Computed values

According to r²SCAN+rVV10, monoclinic LaSnTaO6 [P2_1/c] has a volume per atom of 13.2 Å^3/atom.
At the r²SCAN level, Sr2CoPd6 [Fm-3m] shows a calculated density of 8.46 g/cc, a signed distance to the hull of all other phases (positive above) of 128 meV atom⁻¹, an E_coh of 4.01 eV atom⁻¹ and a total DOS at the Fermi energy of 0.33 per eV per atom.
At the r²SCAN level, VAs [Cmcm] shows a maximum local magnetic moment of 1.56 Bohr magnetons, a magnetization of 0.00 T and an unsigned degree of spin polarisation at EF of 0.00 %.
According to r²SCAN, hexagonal LaSc2Ge3 [P6_3/mmc] has a calculated density of 5.25 g/cc, a signed distance to the hull of all other phases (positive above) of 166 meV atom⁻¹, an E_coh of 4.69 eV atom⁻¹ and a total DOS at the Fermi energy of 0.76 per eV per atom.
According to r²SCAN, Hf2NbFe [P-3m1] has a formation enthalpy of -0.05 eV atom⁻¹.
At the r²SCAN level, tetragonal LuMn4C4 [I4/m] shows a volume per atom of 10.5 Å^3/atom.
At the r²SCAN level, monoclinic Ba7Ir2O12(O2) [C2] shows a formation enthalpy of -2.21 eV atom⁻¹.
At the r²SCAN level, orthorhombic CaZn3S4 [Cmc2_1] shows a net magnetic moment μ of 0.00 μB/atom.